{"formula": "ZrTaCu2Ge4", "sg": "P4mm", "xc": "DFT (r2SCAN)", "Cu–Ge nearest-neighbor distance [angstrom]": 2.45, "d_NN(Ge–Ge) [angstrom]": 2.63, "Ta–Ge nearest-neighbor distance [angstrom]": 2.74, "Zr–Ge nearest-neighbor distance [angstrom]": 2.77}
{"formula": "Cu2GeF6", "sg": "P42/mnm", "xc": "DFT (r2SCAN)", "Ge–F nearest-neighbor distance [angstrom]": 1.80, "Cu–F nearest-neighbor distance [angstrom]": 2.17}
{"formula": "Li2Pb2O3", "sg": "P21/c", "xc": "r2SCAN+rVV10", "Li–O nearest-neighbor distance [angstrom]": 1.85, "Pb–O nearest-neighbor distance [angstrom]": 2.20}
{"formula": "V4AuSiC2", "sg": "P-6m2", "xc": "DFT (r2SCAN)", "V–C nearest-neighbor distance [angstrom]": 1.99, "V–Si nearest-neighbor distance [angstrom]": 2.55, "V–Au nearest-neighbor distance [angstrom]": 2.81}
{"formula": "RuAsP", "sg": "Pmn21", "xc": "DFT (r2SCAN)", "Ru–P nearest-neighbor distance [angstrom]": 2.34, "As–P nearest-neighbor distance [angstrom]": 2.37}
{"formula": "Cs2VI2Cl4", "sg": "Immm", "xc": "r2SCAN+U+rVV10", "V–Cl nearest-neighbor distance [angstrom]": 2.31, "V–I nearest-neighbor distance [angstrom]": 2.76, "Cs–Cl nearest-neighbor distance [angstrom]": 3.70}
{"formula": "C9H10BrNO", "sg": "Cc", "xc": "r2SCAN+rVV10", "H–O nearest-neighbor distance [angstrom]": 0.99, "C–H nearest-neighbor distance [angstrom]": 1.08, "C–N nearest-neighbor distance [angstrom]": 1.27, "d_NN(C–C) [angstrom]": 1.39, "C–Br nearest-neighbor distance [angstrom]": 1.90}
{"formula": "La2Au4Ge3Sb", "sg": "P-4m2", "xc": "DFT (r2SCAN)", "Au–Ge nearest-neighbor distance [angstrom]": 2.48, "Au–Sb nearest-neighbor distance [angstrom]": 2.77, "La–Ge nearest-neighbor distance [angstrom]": 3.38}
{"formula": "AuSH", "sg": "Aem2", "xc": "r2SCAN+rVV10", "H–S nearest-neighbor distance [angstrom]": 1.36, "Au–S nearest-neighbor distance [angstrom]": 2.31}
{"formula": "V6Mn5Ge", "sg": "Immm", "xc": "DFT (r2SCAN)", "V–Mn nearest-neighbor distance [angstrom]": 2.58, "V–Ge nearest-neighbor distance [angstrom]": 2.63}
{"formula": "MgCo4Sn6", "sg": "I-42m", "xc": "DFT (r2SCAN)", "Co–Sn nearest-neighbor distance [angstrom]": 2.49, "Mg–Co nearest-neighbor distance [angstrom]": 3.10}
{"formula": "BaNpVO6", "sg": "P312", "xc": "DFT (r2SCAN)", "V–O nearest-neighbor distance [angstrom]": 1.93, "Np–O nearest-neighbor distance [angstrom]": 2.07, "Ba–O nearest-neighbor distance [angstrom]": 2.70}
{"formula": "TiNi4Pt", "sg": "F-43m", "xc": "DFT (r2SCAN)", "d_NN(Ni–Ni) [angstrom]": 2.32, "Ni–Pt nearest-neighbor distance [angstrom]": 2.73, "Ti–Ni nearest-neighbor distance [angstrom]": 2.74}
{"formula": "NaPbNpBr6", "sg": "P-31c", "xc": "r2SCAN+rVV10", "Np–Br nearest-neighbor distance [angstrom]": 2.89, "Na–Br nearest-neighbor distance [angstrom]": 2.98, "Pb–Br nearest-neighbor distance [angstrom]": 3.02}
{"formula": "CaLa14Mg", "sg": "P4/mmm", "xc": "DFT (r2SCAN)", "d_NN(La–La) [angstrom]": 3.67, "Ca–La nearest-neighbor distance [angstrom]": 3.75, "La–Mg nearest-neighbor distance [angstrom]": 3.75}
{"formula": "Na2TiS3", "sg": "C2/m", "xc": "DFT (r2SCAN)", "Ti–S nearest-neighbor distance [angstrom]": 2.44, "Na–S nearest-neighbor distance [angstrom]": 2.69}
{"formula": "Cs3Ag2CuF9", "sg": "C2/m", "xc": "r2SCAN+U", "Cu–F nearest-neighbor distance [angstrom]": 1.94, "Ag–F nearest-neighbor distance [angstrom]": 2.13, "Cs–F nearest-neighbor distance [angstrom]": 3.01}
{"formula": "CsTl3Cl6", "sg": "P21/c", "xc": "r2SCAN+rVV10", "Tl–Cl nearest-neighbor distance [angstrom]": 2.60, "Cs–Cl nearest-neighbor distance [angstrom]": 3.33}
{"formula": "SrMoON2", "sg": "P1", "xc": "DFT (r2SCAN)", "Mo–N nearest-neighbor distance [angstrom]": 1.74, "Mo–O nearest-neighbor distance [angstrom]": 1.91, "Sr–O nearest-neighbor distance [angstrom]": 2.50}
{"formula": "CaRhGe2", "sg": "Cmcm", "xc": "DFT (r2SCAN)", "Rh–Ge nearest-neighbor distance [angstrom]": 2.41, "Ca–Ge nearest-neighbor distance [angstrom]": 3.20}
{"formula": "Y8Zn2S", "sg": "C2/m", "xc": "DFT (r2SCAN)", "Y–S nearest-neighbor distance [angstrom]": 2.73, "Y–Zn nearest-neighbor distance [angstrom]": 2.95}
{"formula": "Mg16AgZn12", "sg": "Cm", "xc": "DFT (r2SCAN)", "d_NN(Zn–Zn) [angstrom]": 2.55, "Mg–Zn nearest-neighbor distance [angstrom]": 2.75, "Ag–Zn nearest-neighbor distance [angstrom]": 2.80, "Mg–Ag nearest-neighbor distance [angstrom]": 2.81, "d_NN(Mg–Mg) [angstrom]": 2.93}
{"formula": "NaRa3PdO6", "sg": "R-3c", "xc": "DFT (r2SCAN)", "Pd–O nearest-neighbor distance [angstrom]": 2.02, "Na–O nearest-neighbor distance [angstrom]": 2.45, "Ra–O nearest-neighbor distance [angstrom]": 2.78}
{"formula": "LaMgPt2P2", "sg": "P-3m1", "xc": "DFT (r2SCAN)", "Pt–P nearest-neighbor distance [angstrom]": 2.38, "Mg–Pt nearest-neighbor distance [angstrom]": 2.89, "La–P nearest-neighbor distance [angstrom]": 3.10}
{"formula": "CuTcBr6", "sg": "C2/m", "xc": "r2SCAN+rVV10", "Cu–Br nearest-neighbor distance [angstrom]": 2.44, "Tc–Br nearest-neighbor distance [angstrom]": 2.47}
{"formula": "Y12Ga7Si", "sg": "I4/mcm", "xc": "DFT (r2SCAN)", "d_NN(Ga–Ga) [angstrom]": 2.78, "Y–Ga nearest-neighbor distance [angstrom]": 2.92, "Y–Si nearest-neighbor distance [angstrom]": 2.99}
{"formula": "Pd2Cu2Zn3", "sg": "C2/m", "xc": "DFT (r2SCAN)", "Cu–Zn nearest-neighbor distance [angstrom]": 2.52, "Pd–Zn nearest-neighbor distance [angstrom]": 2.57}
{"formula": "MgNi3As2", "sg": "C2/m", "xc": "DFT (r2SCAN)", "Ni–As nearest-neighbor distance [angstrom]": 2.29, "Mg–Ni nearest-neighbor distance [angstrom]": 2.75}
{"formula": "Zr2CrIn", "sg": "P4/mmm", "xc": "DFT (r2SCAN)", "Zr–Cr nearest-neighbor distance [angstrom]": 2.83, "Zr–In nearest-neighbor distance [angstrom]": 3.09}
{"formula": "Ta5Pt", "sg": "C2/m", "xc": "DFT (r2SCAN)", "Ta–Pt nearest-neighbor distance [angstrom]": 2.82, "d_NN(Ta–Ta) [angstrom]": 2.82}
{"formula": "C11H16N4O2S", "sg": "P-1", "xc": "r2SCAN+rVV10", "H–O nearest-neighbor distance [angstrom]": 0.98, "H–N nearest-neighbor distance [angstrom]": 1.02, "C–H nearest-neighbor distance [angstrom]": 1.08, "C–N nearest-neighbor distance [angstrom]": 1.32, "C–O nearest-neighbor distance [angstrom]": 1.35, "d_NN(C–C) [angstrom]": 1.39}
{"formula": "Fe5O2F8", "sg": "P21", "xc": "r2SCAN+U", "Fe–O nearest-neighbor distance [angstrom]": 1.82, "Fe–F nearest-neighbor distance [angstrom]": 1.99}